Calculated properties

PtCuSi (Pnma); r²SCAN; interband ε2 (0.5 eV): 51; interband ε2 (0.75 eV): 41; interband ε2 (1 eV): 32; interband ε2 (1.25 eV): 22; interband ε2 (1.5 eV): 20; interband ε2 (2 eV): 17
MgRuGe (Pnma, No. 62); r²SCAN; interband ε2 (3 eV): 14; interband ε2 (5 eV): 7.8
HfNi₂Si₃ (I4/mmm, No. 139); r²SCAN; interband ε2 (0.5 eV): 45; interband ε2 (0.75 eV): 24; interband ε2 (1 eV): 20; interband ε2 (1.25 eV): 18; interband ε2 (1.5 eV): 18; interband ε2 (2 eV): 24
CrFe2B4 (Immm); r²SCAN; interband ε2 (0.5 eV): 48; interband ε2 (0.75 eV): 42; interband ε2 (1 eV): 36; interband ε2 (1.25 eV): 27; interband ε2 (1.5 eV): 27; interband ε2 (2 eV): 19
Zr₃Sn (Pmmn, No. 59); r²SCAN; interband ε2 (0.5 eV): 75; interband ε2 (0.75 eV): 55; interband ε2 (1 eV): 37; interband ε2 (1.25 eV): 29; interband ε2 (1.5 eV): 24; interband ε2 (2 eV): 23
MgRhBi (F4̄3m, No. 216); r²SCAN; interband ε2 (3 eV): 5.6; interband ε2 (5 eV): 5.1
NbPdAu (Pnma, No. 62); r²SCAN; interband ε2 (3 eV): 15; interband ε2 (5 eV): 11
SrAg₂InSe₄ (I4̄2m, No. 121); r²SCAN+rVV10; interband ε2 (0.5 eV): 0.57; interband ε2 (0.75 eV): 1.7; interband ε2 (1 eV): 1.1; interband ε2 (1.25 eV): 1.3; interband ε2 (1.5 eV): 1.2; interband ε2 (2 eV): 2.0
LaSc2NiIr2Sn3 (Amm2); r²SCAN; interband ε2 (3 eV): 17; interband ε2 (5 eV): 9.5
La2Pt6SnB (R-3m); r²SCAN; interband ε2 (0.5 eV): 46; interband ε2 (0.75 eV): 26; interband ε2 (1 eV): 29; interband ε2 (1.25 eV): 33; interband ε2 (1.5 eV): 26; interband ε2 (2 eV): 25
MgPt (P4/mmm, No. 123); r²SCAN; interband ε2 (0.5 eV): 36; interband ε2 (0.75 eV): 25; interband ε2 (1 eV): 21; interband ε2 (1.25 eV): 19; interband ε2 (1.5 eV): 19; interband ε2 (2 eV): 15
RhPd₂Ag (R3̄m, No. 166); r²SCAN; interband ε2 (0.5 eV): 92; interband ε2 (0.75 eV): 71; interband ε2 (1 eV): 44; interband ε2 (1.25 eV): 30; interband ε2 (1.5 eV): 25; interband ε2 (2 eV): 20
Heusler Cu2TiIn (Fm-3m); r²SCAN; interband ε2 (3 eV): 12; interband ε2 (5 eV): 11
ErTiSi (P4/nmm, No. 129); r²SCAN; interband ε2 (0.5 eV): 20; interband ε2 (0.75 eV): 20; interband ε2 (1 eV): 19; interband ε2 (1.25 eV): 24; interband ε2 (1.5 eV): 17; interband ε2 (2 eV): 19
PdCuZn (I4mm, No. 107); r²SCAN; interband ε2 (3 eV): 6.8; interband ε2 (5 eV): 7.3
Hf₂MoPt (Fm3̄m, No. 225); r²SCAN; interband ε2 (3 eV): 18; interband ε2 (5 eV): 11